Computed values

r²SCAN gives LiCu2Sn (P63/mmc, #194) an average volume per atom of 15.0 Å^3/atom. r²SCAN predicts that the TaNiIr (210) surface (Pnma, #62) (no spin) has a vacuum work function of 4.86 eV. r²SCAN predicts that Ti2Nb3B2 (Pmmn, #59) has a net magnetization of 0.00 μB per atom. r²SCAN+rVV10 predicts that Si2BO4N (P63/m) has a ρ_calc of 1.82 g/cm^3, a decomposition energy ΔE_d (compound minus competing phases) of 94 meV/atom and an atomization energy per atom of 6.57 eV/atom. r²SCAN predicts that CuAsS2 (Pnma, #62) has a shear modulus G of 27 GPa and a Young's modulus E of 66 GPa. r²SCAN gives Ni2BeSi2 (P-3m1, #164) a bulk modulus B_0 of 187 GPa. r²SCANh gives CdGa18P18S (R3) a theoretical electronic band gap E_g with SOC included of 2.33 eV, a ρ_calc of 4.19 g/cm^3 and a decomposition energy ΔE_d (compound minus competing phases) of 22 meV/atom. r²SCAN with independent particles and HSE06's gap, at long wavelengths gives GaAsHBr (P3m1, #156) a Δn(ω→0) in the IPA of 0.265 and a long-wavelength refractive index (IPA) of 2.36. Eliashberg theory (on r²SCAN's linear response, with PBEsol's spin-orbit correction) gives Hf2Zr2CuHg (P4/mmm, #123) (spin-orbit: if heavy) a coherence length ξ of the defect-free superconductor from r2SCAN, with any correction for spin-orbit interaction of 645 nm and an electron–phonon coupling constant times mean square phonon energy of 85 meV². r²SCAN gives TiW2C3 (P-3m1, #164) a shear modulus G of 180 GPa and a Young's modulus E of 459 GPa. r²SCAN gives Rb4TeO5 (P-1, #2) an electron effective mass for density of states calculations of 0.44 m₀, a m*_DOS,h of 7.72 m₀, a closest approach in energy of the next band to the lowest conduction band in the vicinity of the CBM of 1.73 eV, a lightest principal electron mass of 0.41 m₀, a heaviest principal electron mass of 0.50 m₀ and an energy separation between the CBM and the opposite-spin conduction band edge of 0.00 eV. r²SCAN predicts that the ScMnPd2 (110) surface (P4/mmm, #123) has a vacuum work function of 4.00 eV. r²SCAN gives ZrSn2O6 (P-31m, #162) a high-frequency dielectric constant ε_∞ (r2SCAN) of 4.33. r²SCAN gives Sc8AsSe7 (Fm-3m, #225) a net magnetization of 0.00 μB per atom. r²SCAN predicts that BeB2CN4 (Pmn21, #31) has a net magnetization of 0.00 μB per atom. Boltzmann equation in PBEsol gives Sr3Hg3Sb4 (I-43d, #220) (temperature: 300) a mean relative phonon linewidth at 300 K (BTE, PBEsol) of 3.40 % and a fraction of lattice thermal conductivity due to wave-like tunneling at 300 K from the Boltzmann transport equation with PBEsol of 19.23 %. G0W0@r²SCAN, with spin-orbit coupling where it matters, at 300 K predicts that SrPb2SeS2 (Immm) (start: r²SCAN, carriers: holes) has a m*_DOS (holes, G0W0) of 0.75 m₀. Boltzmann equation in r²SCAN predicts that CsMg3GeBi (P4/nmm, #129) (temperature: 300) has a lattice thermal conductivity (κ_xx + κ_yy + κ_zz)/3 at 300 K in r2SCAN of 2.42 W/(m K), a smallest principal value of the lattice thermal conductivity tensor at 300 K from the Boltzmann transport equation with r²SCAN of 0.72 W/(m K), a ratio of maximum to minimum directional lattice thermal conductivity at 300 K from the Boltzmann transport equation with the r2SCAN functional of 4.54, a mean relative spectral width of the phonon modes at 300 K from Boltzmann transport theory at the r²SCAN level of 1.57 % and a fractional contribution of intermode tunnelling to κ_ph at T = 300 K from the phonon Boltzmann equation in r2SCAN of 4.65 %. r²SCAN+rVV10 predicts that Rb3As9P2 (Pbcn, #60) has an E_f of -0.32 eV/atom. r²SCAN predicts that BeAlAsTe (R3m, #160) has a decomposition energy ΔE_d (compound minus competing phases) of 18 meV/atom. r²SCAN+U predicts that MgNi3O4 (I4/mmm, #139) has an average volume per atom of 9.2 Å^3/atom. r²SCAN+rVV10 predicts that IrSiSe (P21/c, #14) has a bulk modulus B_0 of 162 GPa. r²SCAN predicts that K2LiVO4 (Pbca, #61) has a theoretical lowest direct bandgap of 4.42 eV. r²SCAN gives TlGa3Al4I16 (P1) a shear modulus G of 3 GPa and a Young's modulus E of 7 GPa.